{"formula": "(110) surface of molybdenum, initially bare, with 10.7 bromine atoms added per square nanometer", "case": "recoil ejection of Br from the surface, Br recoil perpendicular to and away from the surface, outermost site, 1 Br–Mo surface bond, cell area 0.84 nm², 0 K", "xc": "r2SCAN", "r(Br–Mo) of the bond to the substrate prior to the kick [Å]": 2.67, "atoms-in-molecules (AIM) charge on the kicked Br before the impulse [e]": -0.53, "mean Bader charge ⟨q_Mo⟩ of its bonding partners before the recoil [e]": 0.26}